{"formula": "Ruddlesden-Popper Ba2SnO4", "sg": "I4/mmm", "case": "+3% biaxial strain in the (110) plane, other dimensions held", "xc": "PBE0@PBE", "calculated Eg^dir [eV]": 4.914}